First-principles data

Compound & Case & Functional & Remark & Result \\
\hline
gallium(III) phosphide (GaP) & Nb_Ga, net spin moment: 1 μB for charge +1, 2 μB for charge 0 & r2SCAN & such barriers missed their lab check, and real ones can be far lower & classical capture barrier from the configuration-coordinate curves (hole capture at charge 0) 0.10 eV; Marcus capture barrier (hole capture at charge 0) 0.09 eV \\
short-circuited Ru(0001)/Hf0.5Zr0.5O2(111)/Ru(0001) capacitor with a polar Pca2_1 film & 6 cation planes thick, ordered alloy, hcp Ru strained to fit the film, single domain, polarization counted from cubic fluorite, with Ga in place of all the outermost cations and 1/2 O removed for each outermost cation at its top interface, polarized away from the top interface & HSE06 band edges on the r2SCAN+rVV10 line-up & this method missed its lab check & electron barrier (interface that the polarization points away from) 2.64 eV; electron barrier (interface that the polarization points toward) 2.45 eV; hole barrier (interface that the polarization points away from) 3.04 eV; hole barrier (interface that the polarization points toward) 3.22 eV \\